Simulation summary

Compound & System & Theory & Remark & Result \\
\hline
Al$_{2}$O$_{3}$/In$_{0.5}$Ga$_{0.5}$As(001) stack (As-terminated substrate) & As atom (bonded to 1 Ga at 2.48 Å, 1 In at 2.69 Å and 1 Al at 2.73 Å; 2.3 Å from the defect's centre; 0.8 Å into the In0.5Ga0.5As from the interface) at an As dangling bond (backed by one Al, one Ga and one In) with added OH (charge -1; spin moment 1 μB; 0.1 Å into the In0.5Ga0.5As from the interface) in a stack & PBEsol ΔSCF on HSE06 geometries & atoms' shifts narrowly missed their lab check; one small model of the interface; the alloy is an ordered stand-in; the mean of any spin-split line; the passivant doesn't stay bonded at the defect; the defect has rebonded away from its first site & As 3d core-level shift (CLS) from the mean binding energy inside the In$_{0.5}$Ga$_{0.5}$As in the absence of the defect -0.32 eV \\
CuAu-type InGaAs$_{2}$ & substitutional Sn impurity at the In site next to a vacancy on the In sublattice ($\mathrm{Sn_{In}}$–$\mathrm{V_{In}}$), In and Ga in alternate (001) planes (the real alloy is mostly random), charge -2, atom: As with 2 Ga at 2.45 Å and 1 In at 2.61 Å, 2.2 Å from the defect & r2SCAN ΔSCF & such values missed their lab check; one k-point can split like atoms by about 0.3 eV & As 3d core-level shift relative to the perfect crystal -0.94 eV; initial-state contribution to the As 3d core-level shift relative to the perfect crystal -0.91 eV; final-state contribution to the As 3d core-level shift relative to the perfect crystal -0.03 eV \\